First-principles data

Compound  Space group  Case  Functional  Remark  Result
non-crystalline InGaZnO4 formed by cooling at 3 kelvin per picosecond  -  O atom (bonded to 2 Ga and 1 Zn; 3.57 Å from the defect) at interstitial H (charge +1; as a hydroxyl; nearest metals Zn at 2.4 Å, Zn at 2.5 Å, In at 2.6 Å, Ga at 2.9 Å and In at 3.0 Å)  r²SCAN  such values missed their lab check; a learned potential made the glass; includes a lasting rearrangement of the glass  ¹⁷O QCC (C_Q) 4.21 MHz; electric-field-gradient (EFG) asymmetry η 0.42
alpha-quartz SiO2  P3221  Os on Si's site, net spin 3 μB at charge -1 and 2 μB at charge -2, in a metastable form at charge -2  HSE06  such barriers missed their lab check, and real ones can be far lower  classical barrier to electron trapping by the defect in charge state -1, from configuration-coordinate curves 0.11 eV; non-radiative electron-capture barrier by Marcus theory, starting from charge state -1 0.11 eV
a (110) superlattice of rutile TiO2 and HfO2  -  1 and 1 cation planes in turn, stress-free, space group Pm, the ideal rutile cell's axes a ≤ b, single domain at 0 K and fixed strain  r2SCAN+rVV10 with PBEsol's Born charges and ε∞  this method missed its lab check; the cell is polar, so this may be a frozen ferroelectric's response; undoped rutile TiO2 comes out much too soft  min. principal dielectric constant (static) 27.0; median eigenvalue of the static permittivity tensor εs 42.1; largest principal zero-frequency dielectric constant 123
AuGa2  Fm-3m, #225  r2SCAN structure  r2SCAN + Boltzmann transport with a constant mean free path  this method missed its lab check; the bands' parts of the mean Hall coefficient nearly cancel, so unequal scattering could change even its sign  apparent carrier conc. n_Hall at 295 K (from magnitude of avg. RH) 32.4 ×10²² cm⁻³; Hall mobility per nm of mean free path at 295 K 0.183 cm²/Vs